Formula, System, Functional, Remark, "Zr 3d5/2 core ionization energy (relative to the vacuum level of the surface with no adsorbate, calibrated using one experimental peak) [eV]"
"ZrO2(-111) (monoclinic, hydroxylated, bridging OH at 4.5 nm⁻²)", "surface Zr atom (bonded to 6 O and H; 1.8 Å below the adsorbate-free surface's top heavy atom) beside intact adsorbed SiH2(NEt2)2, adsorbate coverage of 0.75 per nm²", PBEsol ΔSCF on r²SCAN+rVV10 geometries, "its lab check passed, but had no case like this; its calibration, in a metal, may not carry over; a bond of the surface opens; less sure for a transition metal in a compound", 185.86